Calculated properties

| Formula | Symmetry | System | Functional | Result | experiment |
|---|---|---|---|---|---|
| NaYVO4 | P-421m | - | HSE06 hybrid DFT | calculated least direct gap 3.32 eV; density 4.47 g/cm³ | - |
| lanarkite-type Pb2O(SeO4) | - | - | r2SCAN+rVV10 | shear modulus 19 GPa; Young's modulus 50 GPa | - |
| K7NaSi8 | Pa-3 | - | r2SCAN meta-GGA | magnetic moment 0.00 μB/atom | - |
| ScO(OH) | Pmn21 | - | PBE0 | formation energy -2.73 eV/atom | ScO(OH) (orthorhombic): formation enthalpy = -1093.3 kJ/mol, or -2.8328 eV/atom (298 K) |
| cesium tin iodide (CsSnI3) | C2/m | - | r2SCAN+rVV10 | formation energy -1.03 eV/atom | - |
| manganese pyroarsenate (Mn2As2O7) | P-31m | - | r2SCAN+U | largest atomic moment 4.25 μB; magnetisation 0.00 T; lead of parallel spins over the best other order -56.5 meV per magnetic atom | - |
| yttrium chloride (YCl3) | P63/m | - | r2SCAN+D4 | formation energy -2.67 eV/atom | YCl3 (C2/m): formation enthalpy = -984 kJ/mol (298 K) |
| lithium hexafluorosilicate (Li2SiF6) | P312 | - | DFT (PBE) | formation energy -3.10 eV/atom | Li2SiF6 (P321): formation enthalpy = -2880 kJ/mol, or -3.317 eV/atom (298.15 K) |
| sodium orthovanadate (Na3VO4) | Pmn21 | start: r²SCAN | G0W0@r2SCAN | least direct gap by G0W0 from r2SCAN 7.01 eV; excess of the least direct gap over the band gap by G0W0 from r2SCAN 0.06 eV | - |
| TiVI6 | P-31m | - | r2SCAN+rVV10 | magnetic moment 0.00 μB/atom | - |
| VOF | Pmn21 | - | HSE06 hybrid DFT | calculated band gap 2.21 eV | - |
| Sr2CePtO6 | C2/m | - | r2SCAN meta-GGA | density 7.11 g/cm³; energy above competing phases 6 meV/atom; cohesive energy 5.64 eV/atom | - |